DFT results

compound	system	method	remark	unrelaxed removal energy of neutral S (all atoms fixed) [eV]
molybdenum (100) (clean starting surface, added sulfur coverage 1.3 nm⁻²)	recoil ejection of S from the surface, S recoil perpendicular to and away from the surface, outermost site, 5 S–Mo surface bonds, cell area 0.79 nm², 0 K	r²SCAN+rVV10 on r²SCAN geometries	the same calculation in r2SCAN missed its lab check on differences between elements' cohesive energies; r2SCAN probably overstates the slab's magnetism	7.12